Task: estimate the HISS result for HgPb2I4 in C2/m.
Answer: average volume per atom 53.4 Å³ per atom

Q: What does Hartree-Fock+SOC give for chalcopyrite MgGeSb2 (at 1.5 GPa)?
A: The softest optical mode frequency at q = 0 (negative if unstable) is 73.16 cm-1.

Task: estimate the PBEsol result for HfZrSe3Te in P3m1 (-2.25% uniaxial strain along [1-100], other dimensions held).
Answer: density of states N(E) averaged over approximately EF ± 0.2 eV 0.197 states/eV per atom

Q: What does SevenNet-l3i5 (machine-learned potential) give for Zr4Ag4Al3Ga in Imm2?
A: The Debye temperature from elastic constants is 310.4 K.

Task: estimate the HSE06 result for MgLuAlO4 in Imma (+2% uniaxial strain along [010], other dimensions held).
Answer: theoretical minimum direct band gap 4.890 eV

Q: What does BLYP give for BeZn3Te2S2 in C2?
A: The CBM effective mass is 0.16 mₑ.

Q: What does HSE06 give for SrFeCoP2 in I-4m2?
A: The formation energy is -0.53 eV per atom.

Q: What does SOGGA give for LaPt2In2B in P4/mmm?
A: The average volume per atom is 19.0 Å³ per atom.

Q: What does GW (G0W0 from r2SCAN) give for Sr2TaNO3 in Cmcm?
A: The theoretical band gap is 2.10 eV.

Q: What does r2SCAN give for Ta5W in P-3m1?
A: The average volume per atom is 17.6 Å³ per atom.

Q: What does HISS give for TiNiAl in P63/mmc?
A: The average volume per atom is 13.4 Å³ per atom.

Task: estimate the PET-OMat-S (machine-learned potential) result for Hf4AgSnN2 in P-6m2 (remark: without LO-TO splitting).
Answer: highest phonon wavenumber at q = 0 (without LO–TO splitting) 507 cm-1

Task: estimate the HSE06+D3 result for HfRuI2Br4 in C2/m.
Answer: maximum zone-centre vibrational frequency of the computational cell 251.6 cm-1

Task: estimate the HSE06 result for GaB2NSb2 in P3m1.
Answer: density of states N(E) averaged over approximately EF ± 0.2 eV 0.058 states/eV per atom

Task: estimate the MACE-MPA-0 (machine-learned potential) result for Pd2Ni2GeSi in P4mm.
Answer: average volume per atom 13.4 Å³ per atom

Q: What does r2SCAN+D3(BJ)-ATM give for LiLa2AuO2Se2 in P-4m2?
A: The reciprocal of the direction-averaged inverse hole effective mass is 0.548 mₑ.

Q: What does r2SCAN give for AlGa4Sb2As3 in Cm?
A: The mass density is 5.120 g/cm3, the ⟨dNN⟩ is 2.493 Å, the a-axis lattice constant is 13.74 Å, the unit-cell parameter b is 4.147 Å, the lattice constant c is 10.14 Å and the lattice parameter β (conventional cell) is 119.6 deg.

Task: estimate the TPSS result for AuGeSb in P3m1.
Answer: density of states N(E) averaged over approximately EF ± 0.4 eV 0.453 states/eV per atom

Q: What does HSE06 give for C49 TiSi2 in Cmcm (+2% biaxial strain in the (100) plane, other dimensions held) (remark: without LO-TO splitting)?
A: The highest phonon wavenumber at q = 0 (without LO–TO splitting) is 450 cm-1.

Q: What does PET-OMAD-S (machine-learned potential) give for Al4NAs3 in Amm2 (+1% biaxial strain in the (010) plane)?
A: The softest optical mode frequency at q = 0 (negative if unstable) is 46.31 cm-1.

Q: What does HSE06 give for Pt2NiZn in Cmmm?
A: The density of states N(E) averaged over approximately EF ± 0.2 eV is 0.666 states/eV per atom, the Fermi-surface average of vF is 4.403 10⁵ m/s, the polycrystalline shear modulus in the Voigt-Reuss-Hill approximation is 75.16 GPa, the Young's modulus (Voigt–Reuss–Hill average) is 201.9 GPa, the polycrystalline Poisson's ratio ν (Hill average) is 0.343 and the polycrystalline longitudinal sound velocity is 4.466 km/s.

Q: What does PET-OMat-S (machine-learned potential) give for SbBP2 in P3m1?
A: The formation energy is 0.17 eV per atom.

Q: What does BLYP give for NaScCdH6 in P-6?
A: The formation energy is -0.25 eV per atom.

Q: What does DD-RSH-CAM give for Mg2CdHgSe4 in Pm (+0.5% biaxial strain in the (100) plane)?
A: The theoretical minimum direct band gap is 2.302 eV.